crystal	symmetry	case	method	remark	ionization potential [eV]
WMoS2Te2	-	arsenic substituting for sulfur (AsS) (next to 1 Mo and 2 W) in a sheet, sublattice concentration 1/12	DFT-r2SCAN	doubtful	4.44
ordered InP0.4As0.6	C2	(100) surface plane, film 19.0 angstroms in thickness	DFT-PBEsol	-	4.80
Al6PAs5	C2	(100) surface plane, film 12.0 angstroms in thickness	DFT-r2SCAN	-	5.68
NaTmS2O8	P21/m	(010) surface plane, film 6.9 angstroms in thickness	DFT-PBEsol	-	6.90
calcium magnesium copper phosphide (CaMgCu2P2)	P-3m1	(11-20) surface plane, film 7.9 angstroms in thickness	DFT-PBEsol	-	3.47
WMo2Se4Te2	-	sheet	HSE12	doubtful	5.95
BiF2Cl	Cmcm	(001) surface plane, film 3.6 angstroms in thickness	vdW-DF3-opt1	-	8.25
zinc-blende beryllium polonide	-	(110) surface plane, film 10.3 angstroms in thickness	DFT-r2SCAN	-	4.96
ScTaO4 (scandium orthotantalate)	Pmn21	(010) surface plane, film 12.6 angstroms in thickness	mTASK	-	7.19
CsSnF3 (cesium trifluorostannate)	Pnma	(010) surface plane, film 9.0 angstroms in thickness	DFT-PBEsol	-	5.34
InGaAs2	I-42d	(110) surface, 12.5 Å film	DFT-HSE06	-	5.30
Zr2N2O	C2/m	(001) surface plane, film 12.2 angstroms in thickness	DFT-r2SCAN	-	5.54